Formula  Symmetry  Method  Compression modulus [GPa]
C2 N2 Pb1 S2  C2/c, No. 15  r2SCAN+rVV10  33